Simulation summary

When AgAl3As2Te2 in P-4m2, no. 115 is calculated with DFT-r2SCAN, the electronic permittivity by r2SCAN is 8.00.
When pyrite-type CdSe2 is calculated with DFT-r2SCAN, the electronic permittivity by r2SCAN is 8.88.
We ran DFT-r2SCAN on Ga2AlAsSe3 in P1 and found that its electronic permittivity by r2SCAN is 7.65.
When BaGa(BO3)F2 in P6_3/m, no. 176 is calculated with DFT-r2SCAN, the electronic permittivity by r2SCAN is 2.83.
We ran DFT-r2SCAN on HoAgTeS in P3m1, no. 156 and found that its electronic permittivity by r2SCAN is 7.68.
We ran DFT-r2SCAN on SrZn2As2 (strontium zinc arsenide) in P-3m1, no. 164 and found that its electronic permittivity by r2SCAN is 10.72.
When InCl3 in C2/m is calculated with DFT-r2SCAN, the electronic permittivity by r2SCAN is 2.99.
We ran DFT-r2SCAN on In4SiO8 in C2/m, no. 12 and found that its electronic permittivity by r2SCAN is 3.99.
When YWN3 (yttrium tungsten nitride) in C2/c, no. 15 is calculated with DFT-r2SCAN, the electronic permittivity by r2SCAN is 6.47.
We ran DFT-r2SCAN on Ba3V2S8 (barium vanadium sulfide) in R-3m, no. 166 and found that its electronic permittivity by r2SCAN is 6.36.
When Ca2CdAs2 (calcium cadmium arsenide) in Cmc2_1, no. 36 is calculated with DFT-r2SCAN, the electronic permittivity by r2SCAN is 9.18.
We ran DFT-r2SCAN on brookite TiO2 in Pbca, no. 61 and found that its electronic permittivity by r2SCAN is 6.36. In experiments on TiO2 (rutile, P42/mnm), the electronic permittivity is 7.33 (low temperature).
We ran DFT-r2SCAN on Cu2CdSiTe2Se2 in Fmm2, no. 42 and found that its electronic permittivity by r2SCAN is 9.74.
When orthorhombic ZnGeN2 in Pna21 is calculated with DFT-r2SCAN, the electronic permittivity by r2SCAN is 5.52.
We ran DFT-r2SCAN on K2Ag2GeS4 in Fddd and found that its electronic permittivity by r2SCAN is 4.78.
When Ca3SiO5 in P6_3mc, no. 186 is calculated with DFT-r2SCAN, the electronic permittivity by r2SCAN is 3.01.
We ran DFT-r2SCAN on stibnite Sb2S3 and found that its electronic permittivity by r2SCAN is 11.14. When Sb2S3 (Pnma) is measured, the electronic permittivity is 9.5 (along c, 320 K, infrared reflectance).
When InGaAl2O6 in Cm is calculated with DFT-r2SCAN, the electronic permittivity by r2SCAN is 3.43.
When Sb(BF4)F4 in P21/c is calculated with DFT-r2SCAN, the electronic permittivity by r2SCAN is 1.94.
We ran DFT-r2SCAN on ordered Cd0.8Zn0.2Te in R3m, no. 160 and found that its electronic permittivity by r2SCAN is 7.60.
When NaCaLuF6 (sodium calcium lutetium fluoride) in Imm2, no. 44 is calculated with DFT-r2SCAN, the electronic permittivity by r2SCAN is 2.19.
We ran DFT-r2SCAN on ordered Hg0.25Zn0.75Se in P-43m, no. 215 and found that its electronic permittivity by r2SCAN is 7.45.
We ran DFT-r2SCAN on BaGaF5 (barium gallium fluoride) in P2_12_12_1, no. 19 and found that its electronic permittivity by r2SCAN is 2.33.
When PbMg8Hg3S12 (lead magnesium mercury sulfide) in P1, no. 1 is calculated with DFT-r2SCAN, the electronic permittivity by r2SCAN is 4.90.
When TlCuHf2Se5 (thallium copper hafnium selenide) in Cmcm, no. 63 is calculated with DFT-r2SCAN, the electronic permittivity by r2SCAN is 9.47.
We ran DFT-r2SCAN on KTaWO6 (potassium tantalum tungsten oxide) in Ima2, no. 46 and found that its electronic permittivity by r2SCAN is 4.11.
We ran DFT-r2SCAN on Sr5Ta4O15 in P-3m1 and found that its electronic permittivity by r2SCAN is 4.22.
When CuAlTeS in I2_12_12_1, no. 24 is calculated with DFT-r2SCAN, the electronic permittivity by r2SCAN is 7.43.
When Sr6CaSn(BO3)6 in R-3, no. 148 is calculated with DFT-r2SCAN, the electronic permittivity by r2SCAN is 3.01.
We ran DFT-r2SCAN on Ba5Si2N6 in P212121 and found that its electronic permittivity by r2SCAN is 5.96.
When CaSb2O4 in C2/m, no. 12 is calculated with DFT-r2SCAN, the electronic permittivity by r2SCAN is 4.36.
When SrYF5 (strontium yttrium fluoride) in C2/c, no. 15 is calculated with DFT-r2SCAN, the electronic permittivity by r2SCAN is 2.37.